First-principles data

rhombohedral In3GaNAs3 [No. 160] / MACE-MPA-0 (machine-learned potential) / c11 46.65 GPa / c12 82.68 GPa / c13 38.80 GPa / c33 117.4 GPa / c44 15.84 GPa